| Formula | Case | Functional | Remark | Result |
|---|---|---|---|---|
| (001)-oriented polar orthorhombic HfO2 (space group Pca2_1) between short-circuited (110)-oriented molybdenum electrodes | 8 cation planes thick, bcc Mo strained to fit the film, abrupt single-domain model, polarization counted from cubic fluorite, with 1 O added for each outermost cation at its top interface, at the bottom electrode | TASK on r2SCAN+rVV10 geometries | the same calculation in r2SCAN+rVV10 missed its lab check; includes any change in the interface's bonding | switching-induced shift of the electron injection barrier (P away from minus toward the electrode) -0.48 eV |
| a shorted capacitor of polar (Pca21) Hf0.5Zr0.5O2 (001) between W(110) electrodes | 8 cation planes thick, ordered alloy, bcc W strained to fit the film, abrupt single-domain model, polarization counted from cubic fluorite, with 1/2 F added for each outermost cation at its top interface, at the bottom electrode | PBEsol on r2SCAN+rVV10 geometries | the same calculation in r2SCAN+rVV10 missed its lab check; includes any change in the interface's bonding | switching-induced shift of the electron injection barrier (P away from minus toward the electrode) -0.39 eV |
| (001)-oriented polar orthorhombic Hf0.5Zr0.5O2 (space group Pca2_1) between short-circuited (110)-oriented molybdenum electrodes | 8 cation planes thick, ordered alloy, bcc Mo strained to fit the film, abrupt single-domain model, polarization counted from cubic fluorite, with Mo in place of all the outermost cations and 1 O added for each outermost cation at its top interface, at the bottom electrode | TASK on r2SCAN+rVV10 geometries | the same calculation in r2SCAN+rVV10 missed its lab check; sensitive to spin; includes any change in the interface's bonding | switching-induced shift of the electron injection barrier (P away from minus toward the electrode) 0.26 eV |
| Pt(111)/w-Al0.67Sc0.33N(0001)/Pt(111) capacitor in short circuit | 8 cation planes thick, ordered alloy with zigzag chains of the rarer cation, fcc Pt strained to fit the film, abrupt single-domain model, with 1 N removed and 1 O added for each outermost cation at its top interface, at the bottom electrode | PBEsol on r2SCAN+rVV10 geometries | the same calculation in r2SCAN+rVV10 missed its lab check; a band edge is near the Fermi level in r2SCAN+rVV10, so carriers may spill into the film; includes any change in the interface's bonding | switching-induced shift of the electron injection barrier (P away from minus toward the electrode) -0.59 eV |
| shorted metal-ferroelectric-metal structure of Pca2_1 ZrO2(001) with Ti-terminated TiN(111) as top and bottom electrodes | 8 cation planes thick, rock-salt TiN strained to fit the film, abrupt single-domain model, polarization counted from cubic fluorite, with 1 O added for each outermost cation at its top interface, at the bottom electrode | r2SCAN+rVV10 | this method missed its lab check; includes any change in the interface's bonding | switching-induced shift of the electron injection barrier (P away from minus toward the electrode) 0.41 eV; effective screening length λ 0.037 Å |
| Pd(111)/w-Zn0.67Mg0.33O(0001)/Pd(111) capacitor in short circuit | monodomain ferroelectric 8 cation layers thick, fcc Pd strained to be commensurate with it, less abundant cation ordered into zigzag chains, sharp interfaces | r2SCAN+rVV10 | this method missed its lab check; sensitive to spin; includes any change in the interface's bonding | switching-induced shift of the electron injection barrier (P away from minus toward the electrode) -0.15 eV; effective screening length λ -0.008 Å |
| shorted capacitor of wurtzite Al0.67Sc0.33N (0001) on Pt(111) and under Nb-ended NbN(111) | 8 cation planes thick, ordered alloy with zigzag chains of the rarer cation, fcc Pt and rock-salt NbN strained to fit the film, abrupt single-domain model, at the top electrode | r2SCAN+rVV10 | this method missed its lab check; the top electrode is strained by up to 5.0%; a band edge is near the Fermi level in r2SCAN+rVV10, so carriers may spill into the film; includes any change in the interface's bonding | switching-induced shift of the electron injection barrier (P away from minus toward the electrode) 0.99 eV; effective screening length λ 0.043 Å |
| a shorted capacitor of wurtzite Al0.67Sc0.33N (0001) between Mo(110) electrodes | 8 cation planes thick, ordered alloy with zigzag chains of the rarer cation, bcc Mo strained to fit the film, single domain, with 1/3 F added for each outermost cation at its top interface, at the bottom electrode | RPBE on r2SCAN+rVV10 geometries | the same calculation in r2SCAN+rVV10 missed its lab check; an interface reacted; includes any change in the interface's bonding | switching-induced shift of the electron injection barrier (P away from minus toward the electrode) -0.36 eV |
| polar orthorhombic Hf0.5Zr0.5O2(111) thin film (space group Pca2_1) with rhodium (111) top and bottom electrodes shorted together | 6 cation planes thick, ordered alloy, fcc Rh strained to fit the film, abrupt single-domain model, polarization counted from cubic fluorite, with 1/2 O added for each outermost cation at its top interface, at the top electrode | TASK on r2SCAN+rVV10 geometries | the same calculation in r2SCAN+rVV10 missed its lab check; includes any change in the interface's bonding | switching-induced shift of the electron injection barrier (P away from minus toward the electrode) -0.20 eV |
| capacitor at V = 0 (film: wurtzite Al0.67Sc0.33N (0001), both electrodes: TiN (111) with Ti termination) | 8 cation planes thick, ordered alloy with zigzag chains of the rarer cation, rock-salt TiN strained to fit the film, single domain, with Al in place of the metal of the electrode's first plane at its top interface, at the top electrode | LDA on r2SCAN+rVV10 geometries | the same calculation in r2SCAN+rVV10 missed its lab check; the electrode is strained by up to 5.6%; an interface reacted; includes any change in the interface's bonding | switching-induced shift of the electron injection barrier (P away from minus toward the electrode) -0.94 eV |
| shorted metal-ferroelectric-metal structure of Pca2_1 Hf0.5Zr0.5O2(001) with Ti-terminated TiN(111) as top and bottom electrodes | 8 cation planes thick, ordered alloy, rock-salt TiN strained to fit the film, abrupt single-domain model, polarization counted from cubic fluorite, with 1 O added for each outermost cation at its top interface, at the bottom electrode | LDA on r2SCAN+rVV10 geometries | the same calculation in r2SCAN+rVV10 missed its lab check; a band edge is near the Fermi level in r2SCAN+rVV10, so carriers may spill into the film; electrons in the film probably pin an interface's barrier; includes any change in the interface's bonding | switching-induced shift of the electron injection barrier (P away from minus toward the electrode) 0.42 eV |
| MFM capacitor of tetragonal (P4mm) PbZr0.5Ti0.5O3 (001) with its VN(001) top and bottom electrodes shorted | 17 cation planes thick, ending in PbO, ordered alloy, rock-salt VN strained to fit the film, abrupt single-domain model | PBEsol with a finer k-mesh on r2SCAN+rVV10 geometries | the same calculation in r2SCAN+rVV10 missed its lab check; carriers spilled into the film in r2SCAN+rVV10, so barriers and fields reflect a pinned band edge, not the interface; includes any change in the interface's bonding | switching-induced shift of the electron injection barrier (P away from minus toward the electrode) -0.52 eV |
| a shorted capacitor of polar (Pca21) Hf0.5Zr0.5O2 (001) between Ta-ended TaN(111) electrodes | 8 cation planes thick, ordered alloy, rock-salt TaN strained to fit the film, abrupt single-domain model, polarization counted from cubic fluorite, with 1 O added for each outermost cation at its top interface, at the bottom electrode | TASK on r2SCAN+rVV10 geometries | the same calculation in r2SCAN+rVV10 missed its lab check; an electrode reconstructed; includes any change in the interface's bonding | switching-induced shift of the electron injection barrier (P away from minus toward the electrode) -0.84 eV |
| shorted metal-ferroelectric-metal structure of Pca2_1 HfO2(001) with Ti-terminated TiN(111) as top and bottom electrodes | 8 cation planes thick, rock-salt TiN strained to fit the film, abrupt single-domain model, polarization counted from cubic fluorite, with 1 O removed for each outermost cation at its top interface, at the bottom electrode | LDA on r2SCAN+rVV10 geometries | the same calculation in r2SCAN+rVV10 missed its lab check; electrons in the film probably pin an interface's barrier; includes any change in the interface's bonding | switching-induced shift of the electron injection barrier (P away from minus toward the electrode) -0.25 eV |
| (001)-oriented polar orthorhombic Hf0.5Zr0.5O2 (space group Pca2_1) between short-circuited (111)-oriented nickel electrodes | ferroelectric: ordered alloy, 8 cation layers, single domain, electrodes: FCC Ni strained to the ferroelectric, interfaces: abrupt, polarization reference: cubic fluorite | PBEsol on r2SCAN+rVV10 geometries | the same calculation in r2SCAN+rVV10 missed its lab check; includes any change in the interface's bonding | switching-induced shift of the electron injection barrier (P away from minus toward the electrode) -0.67 eV |
| a shorted capacitor of polar (Pca21) Hf0.5Zr0.5O2 (001) between Si-ended CoSi2(001) electrodes | 8 cation planes thick, ordered alloy, fluorite-type CoSi2 strained to fit the film, abrupt single-domain model, polarization counted from cubic fluorite, with 1/2 O removed for each outermost cation at its top interface, at the bottom electrode | PBEsol with a finer k-mesh on r2SCAN+rVV10 geometries | the same calculation in r2SCAN+rVV10 missed its lab check; the electrode is strained by up to 5.1%; includes any change in the interface's bonding | switching-induced shift of the electron injection barrier (P away from minus toward the electrode) -0.13 eV |